Calculations on the (010) orthorhombic CaPb$_{2}$Te$_{3}$ surface (Immm) (d$_{slab}$ = 16.0 Å) with HSE06 yield an E$_{surf}$ of 0.22 J m-2. With BEEF-vdW, we obtain for a sheet of rhombohedral GeP (germanium monophosphide) (R3m) (3-layer-thick film) (remark: doubtful) an ionization energy of 5.26 eV. Calculations on trigonal Zn$_{4}$Ge$_{4}$TeSe$_{3}$ (P3m1) with HSE06 (remark: doubtful: this method may have relaxed the cell to another structure than the given one) yield an arithmetic mean of the Voigt and Reuss shear moduli of 9.26 GPa, a Hill Young's modulus E$_{H}$ of 23.34 GPa, a C$_{11}$ of 24.67 GPa, a C$_{12}$ of 10.10 GPa, a C$_{13}$ of 11.33 GPa and a C$_{33}$ of 33.19 GPa. Calculations on a $\mathrm{S_{Se}}$[0] center (site 1 of 3) in monoclinic TaW$_{3}$S$_{5}$Se$_{3}$ (Cm) (24-atom supercell, elemental reference states) with r²SCAN+D3(BJ) yield a formation energy E$_{f}$ of -0.52 eV. Calculations on a neutral Hf vacancy in HfZrVS6 (R3) (36-atom cell, from the pure elements) with r²SCAN+D3(BJ) yield a formation energy E$_{f}$ of 7.30 eV. Calculations on the (001) orthorhombic EuHfS$_{3}$ surface (Pnma) (d$_{slab}$ = 12.9 Å) with PET-OMat-S (machine-learned potential) yield an E$_{surf}$ of 0.59 J m-2. With r²SCAN, we obtain for monoclinic Ni$_{2}$Cu$_{3}$Al$_{4}$In (Cm) an electronic DOS in a window of about ±0.4 eV centered on the Fermi energy of 0.285 states/eV per atom and an energy relative to the composition-weighted average of Ni$_{2}$Cu$_{3}$Al$_{5}$ and Ni$_{2}$Cu$_{3}$In$_{5}$ in their Cm forms of 54.92 meV atom⁻¹. Calculations on a neutral H interstitial in BaScIrO6 (P312) (27-atom cell, from the pure elements) with PBEsol (remark: doubtful: the cell isn't fully relaxed) yield a formation energy E$_{f}$ of -1.56 eV. With HISS, we obtain for the (10$\bar{1}$0) trigonal SrSiV$_{2}$O$_{8}$ surface (P$\bar{3}$) (d$_{slab}$ = 4.6 Å) a theoretical bandgap of 4.50 eV. Calculations on chalcopyrite ZnGeSb$_{2}$ with r²SCAN yield a V/N of 28.5 Å^3/atom. With optPBE-vdW, we obtain for BaYB12 (P4/mmm) an electronic DOS in a window of about ±0.4 eV centered on the Fermi energy of 0.072 states/eV per atom. With HSE06, we obtain for the (010) monoclinic GaAlBAs$_{3}$ surface (Cm) (d$_{slab}$ = 9.4 Å) a theoretical bandgap of 1.31 eV. Calculations on a (001) film of ScZrBi (thickness ≈ 8 Å, indices referred to the ordered cell, Hf substituted for the outermost Sc) with optB88-vdW yield an E$_{vac}$ − E$_{F}$ of 3.88 eV. Calculations on the (010) monoclinic SnGe$_{2}$SeTe$_{2}$ surface (Cm) (d$_{slab}$ = 6.3 Å) with PBEsol yield an ionization energy of 4.61 eV. With PBEsol, we obtain for the (10$\bar{1}$1) trigonal Cu$_{2}$SnP$_{2}$ surface (P$\bar{3}$m1) (d$_{slab}$ = 5.9 Å) an E$_{surf}$ of 0.59 J m-2. With BEEF-vdW, we obtain for hexagonal MgCu$_{6}$Zn$_{6}$ (P6/mmm) (remark: doubtful) an electronic DOS in a window of about ±0.4 eV centered on the Fermi energy of 0.296 states/eV per atom.